First-principles data

Compound  Space group  Theory  Result
Rb4NaNp3O12  Im-3m  r2SCAN  electron DOS mass mde 24 m_0; effective density of states in the conduction band at 300 K 2.9e+21 cm^-3; energy difference from the first conduction band to the next with the same spin 0.47 eV; mdh* 26 m_0; valence band effective density of states Nv at 300 K 3.3e+21 cm^-3; separation of the two highest valence bands in the VBM spin channel 0.66 eV
BaTe4O9  No. 15  r2SCAN  electron DOS mass mde 2.0 m_0; effective density of states in the conduction band at 300 K 7.1e+19 cm^-3; CB1–CB2 separation 0.00 eV; effective mass (holes) 2.9 m_0; mdh* 3.8 m_0; valence band effective density of states Nv at 300 K 1.9e+20 cm^-3
Rb2LiYSb2  No. 72  r²SCAN+rVV10  electron DOS mass mde 2.5 m_0; effective density of states in the conduction band at 300 K 1e+20 cm^-3; CB1–CB2 separation 0.24 eV; effective mass (holes) 0.81 m_0; mdh* 1.5 m_0; valence band effective density of states Nv at 300 K 4.4e+19 cm^-3
Ra3HfSn2O9  No. 164  r2SCAN  electron DOS mass mde 0.29 m_0; effective density of states in the conduction band at 300 K 3.9e+18 cm^-3; CB1–CB2 separation 2.60 eV; effective mass (holes) 2.3 m_0; mdh* 9.6 m_0; valence band effective density of states Nv at 300 K 7.5e+20 cm^-3
SiO2  Ama2  r2SCAN  electron DOS mass mde 0.56 m_0; effective density of states in the conduction band at 300 K 1e+19 cm^-3; CB1–CB2 separation 2.03 eV; effective mass (holes) 4.9 m_0; mdh* 5.4 m_0; valence band effective density of states Nv at 300 K 3.2e+20 cm^-3
γ-SnF2  -  r2SCAN  electron DOS mass mde 1.4 m_0; effective density of states in the conduction band at 300 K 4.2e+19 cm^-3; CB1–CB2 separation 0.00 eV; effective mass (holes) 1.5 m_0; mdh* 1.5 m_0; valence band effective density of states Nv at 300 K 4.6e+19 cm^-3
K2NpW3O12  No. 166  r2SCAN  electron DOS mass mde 0.91 m_0; effective density of states in the conduction band at 300 K 2.2e+19 cm^-3; energy difference from the first conduction band to the next with the same spin 0.02 eV; effective mass (holes) 4.1 m_0; mdh* 4.1 m_0; valence band effective density of states Nv at 300 K 2e+20 cm^-3
CsLi2Cd2F7  No. 44  r2SCAN  electron DOS mass mde 0.51 m_0; effective density of states in the conduction band at 300 K 9e+18 cm^-3; CB1–CB2 separation 1.76 eV; effective mass (holes) 1.2 m_0; mdh* 3.8 m_0; valence band effective density of states Nv at 300 K 1.8e+20 cm^-3
YMnO3  P21/c  r²SCAN+U  electron DOS mass mde 2.4 m_0; effective density of states in the conduction band at 300 K 9.3e+19 cm^-3; energy difference from the first conduction band to the next with the same spin 0.06 eV; effective mass (holes) 2.8 m_0; mdh* 2.8 m_0; valence band effective density of states Nv at 300 K 1.2e+20 cm^-3
hexagonal SrNiO3  P63/mmc  r²SCAN+U  electron DOS mass mde 5.3 m_0; effective density of states in the conduction band at 300 K 3e+20 cm^-3; CB1–CB2 separation 0.00 eV; effective mass (holes) 2.0 m_0; mdh* 1.9 m_0; valence band effective density of states Nv at 300 K 6.8e+19 cm^-3
K3InNp2O9  No. 164  r2SCAN  electron DOS mass mde 15 m_0; effective density of states in the conduction band at 300 K 1.5e+21 cm^-3; energy difference from the first conduction band to the next with the same spin 0.00 eV; mdh* 44 m_0; valence band effective density of states Nv at 300 K 7.3e+21 cm^-3; separation of the two highest valence bands in the VBM spin channel 0.29 eV
PbZr3O4F6  No. 225  r2SCAN  electron DOS mass mde 3.6 m_0; effective density of states in the conduction band at 300 K 1.7e+20 cm^-3; CB1–CB2 separation 0.51 eV; effective mass (holes) 0.86 m_0; mdh* 0.85 m_0; valence band effective density of states Nv at 300 K 2e+19 cm^-3
Mg3NpO6  No. 148  r2SCAN  electron DOS mass mde 15 m_0; effective density of states in the conduction band at 300 K 1.4e+21 cm^-3; energy difference from the first conduction band to the next with the same spin 0.00 eV; energy offset to the CBM of the other spin channel 0.04 eV; mdh* 30 m_0; valence band effective density of states Nv at 300 K 4.2e+21 cm^-3
C4H2N2NiO5S  P21  r²SCAN+rVV10  electron DOS mass mde 13 m_0; effective density of states in the conduction band at 300 K 1.1e+21 cm^-3; energy difference from the first conduction band to the next with the same spin 0.01 eV; effective mass (holes) 40 m_0; mdh* 18 m_0; valence band effective density of states Nv at 300 K 1.9e+21 cm^-3
Li2InPaBr8  No. 10  r²SCAN+rVV10  electron DOS mass mde 28 m_0; effective density of states in the conduction band at 300 K 3.7e+21 cm^-3; CB1–CB2 separation 0.14 eV; effective mass (holes) 0.87 m_0; mdh* 2.2 m_0; valence band effective density of states Nv at 300 K 8e+19 cm^-3
PbTiO3  No. 11  r2SCAN  electron DOS mass mde 2.9 m_0; effective density of states in the conduction band at 300 K 1.3e+20 cm^-3; CB1–CB2 separation 0.00 eV; effective mass (holes) 2.5 m_0; mdh* 2.8 m_0; valence band effective density of states Nv at 300 K 1.2e+20 cm^-3
SrAu2F12  No. 115  r²SCAN+rVV10  electron DOS mass mde 2.8 m_0; effective density of states in the conduction band at 300 K 1.2e+20 cm^-3; CB1–CB2 separation 0.00 eV; effective mass (holes) 4.2 m_0; mdh* 11 m_0; valence band effective density of states Nv at 300 K 9.3e+20 cm^-3
Li4NdTm3Se8  R-3m  r2SCAN  electron DOS mass mde 0.92 m_0; effective density of states in the conduction band at 300 K 2.2e+19 cm^-3; CB1–CB2 separation 0.00 eV; effective mass (holes) 0.78 m_0; mdh* 2.2 m_0; valence band effective density of states Nv at 300 K 8.2e+19 cm^-3
RbCuCl3  No. 15  r²SCAN+rVV10  electron DOS mass mde 11 m_0; effective density of states in the conduction band at 300 K 9.4e+20 cm^-3; energy difference from the first conduction band to the next with the same spin 0.00 eV; effective mass (holes) 17 m_0; mdh* 10 m_0; valence band effective density of states Nv at 300 K 8.4e+20 cm^-3
Cr5Al  No. 65  r2SCAN  electron DOS mass mde 1.1 m_0; effective density of states in the conduction band at 300 K 2.8e+19 cm^-3; energy difference from the first conduction band to the next with the same spin 0.03 eV; effective mass (holes) 0.38 m_0; mdh* 0.69 m_0; valence band effective density of states Nv at 300 K 1.4e+19 cm^-3
C6N3S2F8  P-1  r²SCAN+rVV10  electron DOS mass mde 5.0 m_0; effective density of states in the conduction band at 300 K 2.8e+20 cm^-3; CB1–CB2 separation 0.83 eV; effective mass (holes) 4.8 m_0; mdh* 5.0 m_0; valence band effective density of states Nv at 300 K 2.8e+20 cm^-3
KNaTeO3  P-3  r2SCAN  electron DOS mass mde 2.6 m_0; effective density of states in the conduction band at 300 K 1e+20 cm^-3; CB1–CB2 separation 0.59 eV; effective mass (holes) 2.4 m_0; mdh* 2.5 m_0; valence band effective density of states Nv at 300 K 1e+20 cm^-3
hexagonal BaI2  -  r²SCAN+rVV10  electron DOS mass mde 0.54 m_0; effective density of states in the conduction band at 300 K 9.9e+18 cm^-3; CB1–CB2 separation 0.75 eV; effective mass (holes) 1.7 m_0; mdh* 9.2 m_0; valence band effective density of states Nv at 300 K 7e+20 cm^-3
Li2CeSbS4  No. 74  r2SCAN  electron DOS mass mde 1.5 m_0; effective density of states in the conduction band at 300 K 4.8e+19 cm^-3; energy difference from the first conduction band to the next with the same spin 0.00 eV; energy offset to the CBM of the other spin channel 0.06 eV; effective mass (holes) 39 m_0; mdh* 14 m_0